{"compound": "In3GaSe4", "space_group": "P-1", "system": "Cd substituting for In (site 3 of 3), on 1 of 12 sublattice sites", "method": "HSE06+D3(BJ)", "remark": "doubtful: it includes the strain energy of another functional's geometry", "substitution energy [eV]": 1.01}
{"compound": "rutile germanium dioxide", "system": "Nb substituting for Ge, on 1 of 16 sublattice sites", "method": "vdW-DF", "remark": "doubtful: it includes the strain energy of another functional's geometry", "substitution energy [eV]": -3.41}
{"compound": "Hf2ZrIr9", "space_group": "P4/mmm", "system": "Na substituting for Hf, on 1 of 4 sublattice sites", "method": "PET-OMat-S (machine-learned potential)", "substitution energy [eV]": 5.27}
{"compound": "Ga7Te10", "space_group": "R32", "system": "Fe substituting for Te (site 1 of 5), on 1 of 20 sublattice sites", "method": "GGA-PBEsol", "substitution energy [eV]": 2.61}
{"compound": "Nb7Ru6B8", "space_group": "P6/m", "system": "Ga substituting for B (6-fold site), on 1 of 16 sublattice sites", "method": "GGA-PBEsol", "substitution energy [eV]": 1.55}
{"compound": "Ti3InN", "space_group": "Cmmm", "system": "S substituting for N, on 1 of 6 sublattice sites", "method": "vdW-DF2", "remark": "doubtful: it includes the strain energy of another functional's geometry", "substitution energy [eV]": 1.65}
{"compound": "wurtz-kesterite Li2ZnGeSe4", "system": "Mg substituting for Li (site 1 of 2), on 1 of 8 sublattice sites", "method": "r²SCAN", "substitution energy [eV]": 0.81}
{"compound": "HfTaNb2C4", "space_group": "R3m", "system": "O substituting for C (next to 3 Hf and 3 Nb), on 1 of 16 sublattice sites", "method": "SevenNet-0 (machine-learned potential)", "substitution energy [eV]": -3.22}